[LC-ωPBE-D3(BJ)/SMD//B3LYP-D4] aqueous cleavage of the Si-H bond of Si(SiH3)(CH3)(OH)-H (a cluster model of silicon with carbon) by water, associative mechanism, in pure water, 3 extra water molecules treated explicitly (remark: this method missed its lab check): Gibbs energy barrier at 25 °C (largest rise from the reactants or any minimum reached first) = 118.8 kJ/mol, log10 of the Eyring rate per bond in s⁻¹ (25 °C, in pure water) = -8.0
[DD-PBE0] O interstitial in an amorphous Ga-Zn mixed oxide (Ga:Zn = 5:1 by moles of metal), at a site where it rests at charge 0 as a peroxide ion, with O bonded to Ga at 1.90 Å, and O bonded to Ga at 1.92 Å, Ga at 2.01 Å (remark: a learned potential made the glass; not checked against measurements, and a related check on crystals missed; a single hole may be bound too weakly; one site in one model): transition level below conduction band (0/-1) = 1.70 eV, transition level below conduction band (-1/-2) = 2.59 eV, transition level above valence band (0/-1) = 2.96 eV, transition level above valence band (-1/-2) = 2.06 eV
[HSE] Si dangling bond backed by two C and one N near the nitrided SiO2/4H-SiC(11-20) interface, 0.6 Å into the 4H-SiC from interface 1, total charge 0, reaction: Si• + H2O → Si-OH + H (remark: one path at one site in one model; an end point may not be fully relaxed; not checked against measurements): energy of the initial state relative to the neutral dangling bond alone and H2O in the gas = 0.22 eV, energy of the final state relative to the neutral dangling bond alone and H2O in the gas = 0.29 eV
[transition-state theory on optB88-vdW//r²SCAN+rVV10] amorphous HfO2 surface bearing 6.7 OH groups per nm², reaction HfCl4 → HfCl3* + Cl* at a full inhibitor layer of (dimethylamino)trimethylsilane (bound by SiMe3(NMe2) + H* → SiC3H9* + C2H7N; 2.5 per nm²), 1.19 nm² supercell, gas pressure 10 Pa (remark: not checked against measurements; a higher saddle may lie on the way; from a constrained structure, not a true saddle; one patch of a glass that a learned potential made; the product can fall back, so it assumes a further step that takes 1 s; with estimated vibrations): log10 of the net rate per site in s⁻¹, ignoring competing reactions (150 °C) = -1.1, log10 of the net rate per site in s⁻¹, ignoring competing reactions (250 °C) = -3.5, log10 of the net rate per site in s⁻¹, ignoring competing reactions (350 °C) = -5.1
[r²SCAN] one added water molecule (whole or as two hydroxyls) in amorphous In-Zn oxide (In:Zn = 1:5), at a site beside a void where it rests at charge 0 as two hydroxyls, with O bonded to Zn at 1.94 Å, Zn at 2.08 Å, Zn at 2.12 Å, and O bonded to Zn at 1.95 Å, Zn at 1.99 Å, Zn at 2.44 Å (remark: a learned potential made the glass; not checked against measurements, and a related check on crystals missed; one site in one model; includes a lasting rearrangement of the glass): energy as two hydroxyls less that as the whole molecule = -0.85 eV
[r²SCAN] In-doped, O-deficient tetragonal HfO2 (P42/nmc) with In on 6.25% of cation sites and compensating vacancies on 1.56% of O sites, lattice-matched to the polar phase's (111) plane under +2% biaxial strain, own minimum-energy orientation, cation disorder from a single Hf30In2O63 SQS (remark: not checked against measurements; the tetragonal cell is distorted, and is tetragonal only on average): mean optical permittivity = 4.63
[rev-vdW-DF2] H scission step SiH3OC(CH3)(CHC(CH3)(O))* → SiH2OC(CH3)(CHC(CH3)(O))* + H* on the (211) facet of Ir (remark: not checked against measurements; a lower, chelated state may have been missed; a pose with a barely broken bond is lower): reaction energy (each species adsorbed separately) = -1.67 eV
[B2GP-PLYP-D3(BJ)//ωB97X-D3(BJ)] the gas-phase dissociative electron attachment e⁻ + RhF2 → RhF⁻ + F (remark: not checked against measurements; a ground state's spin is unsure): thermochemical threshold energy at 0 K = 3.10 eV
[PBE0-D3(BJ)/SMD//B3LYP-D4] aqueous cleavage of the Si-O bond of SiF2-O in the ring SiF2O(SiH2O)3 (a cluster model of SiO2) by acid hydrolysis with H3O⁺, explicit solvation by 3 further H2O, 1 mol dm⁻³ etchant, by an associative mechanism (remark: this method missed its lab check; probably too high, as the hydronium must stay beside the bond): Gibbs energy of the third intermediate relative to the separated reactants (adduct, 25 °C) = 76.2 kJ/mol, Gibbs energy of the product complex relative to the separated reactants (25 °C) = 48.6 kJ/mol
[r²SCAN ΔSCF on HSE06 geometries] amorphous ZrO2 on amorphous Al2O3, O atom (bonded to 1 Al at 1.84 Å and 2 Zr at 2.06 to 2.10 Å; 1.7 Å from the defect's centre; 1.3 Å into the amorphous ZrO2 from the interface) at an O vacancy (charge +2; 1.7 Å into the amorphous ZrO2 from the interface) in a stack (remark: atoms' shifts narrowly missed their lab check; one small model of the interface; includes a wider rearrangement of the stack): core-level O 1s binding-energy shift (relative to the mean line inside the amorphous ZrO2 without the defect) = 0.87 eV
[HSE06 on r²SCAN geometries] amorphous mixed oxide of indium, gallium and zinc in the atomic proportions 1:3:6, Ga atom (neighbours O at 1.83, 1.83 and 1.90 Å; nearest metal Zn at 2.79 Å; 1.55 Å from the defect) with the most spin in its sphere at an O vacancy (charge +1; the missing O was bonded to 1 Ga and 3 Zn; nearest metals Ga at 1.6 Å, Zn at 2.0 Å, Zn at 2.0 Å, Zn at 2.6 Å and Zn at 3.5 Å) (remark: not checked against measurements; a learned potential made the glass; this method's Ga and In couplings were 30 to 70% too small in two measured radicals; the isotropic part lacks core polarization; this form is never the stable one in HSE06): isotropic ⁶⁹Ga hyperfine coupling = 1700 MHz, principal ⁶⁹Ga hyperfine value (smallest in size) = 1623 MHz, principal ⁶⁹Ga hyperfine value (middle in size) = 1623 MHz, principal ⁶⁹Ga hyperfine value (largest in size) = 1853 MHz
[r²SCAN+rVV10] a free-standing (01-11) film of 6 cation layers cut from hexagonal (P-3m1) La2O3, indexed on a 3.9 × 3.9 × 6.1 Å cell, 2×1 cell, with 1 NH3 taken up on each face per 55 Å² cell (remark: not checked against measurements): mean cation Bader charge in cation layer 1 (counted from the surface, mean of both faces) = 2.10 e, mean cation Bader charge in cation layer 2 (counted from the surface, mean of both faces) = 2.08 e, mean cation Bader charge in cation layer 3 (counted from the surface, mean of both faces) = 2.08 e